Computed values

The band of the Si-H stretch of SiH bonded to Ge and two Si (one mode per cell) at the reacting site before the step H* + Cl* → HCl(g) (at the two atoms of one dimer (Si-H and Ge-Cl)) on slab of Si(001) with an otherwise unterminated 2×1 surface (2.4 nm² supercell) was studied in DFT (PBEsol) (remark: not checked against measurements; rough, from few k-points), where its infrared intensity (per cell, summed over both in-plane directions) equals 18 km/mol.